Calculated properties

* hydroxylated (101) face of α-cristobalite SiO₂ with 4.9 OH nm⁻² present as single silanols, band of the Si-O stretch of OH bonded to Si (mixed with the motion of the slab's own bonds; the lower in wavenumber of 2 such; one mode per cell) at the reacting site before the step O-HfCl3* + H2O → O-HfCl2(OH)* + HCl (earlier: HfCl4 binds at O-H and loses Cl as HCl), simulation cell of 1.6 nm²: rev-vdW-DF2 mean bond length ⟨r⟩ of the stretching bonds 1.647 angstrom